{"compound": "Mg2Zn3S4Se", "space_group": "Imm2", "system": "(010) surface, 7.8 Å film", "method": "DFT-PBEsol", "electron affinity [eV]": 3.67}
{"compound": "Hf4VN4", "space_group": "I4/m", "system": "(110) surface, 9.8 Å film", "method": "DFT-HSE06", "density of electronic states g(E) within roughly 0.2 eV on either side of the Fermi level [states/eV per atom]": 0.300}
{"compound": "ordered Hf0.5Ti2.5N2O3", "space_group": "Cm, No. 8", "system": "P on the N site (PN) (site 1 of 4), 1 in 12", "method": "WC", "remark": "doubtful: it includes the strain energy of another functional's geometry", "substitutional energy [eV]": 3.34}
{"compound": "Rb2NaLaF6", "space_group": "I4/m", "method": "PET-MAD-S 1.6 (machine-learned potential)", "remark": "without LO-TO splitting", "highest Γ-point phonon frequency [1/cm]": 451}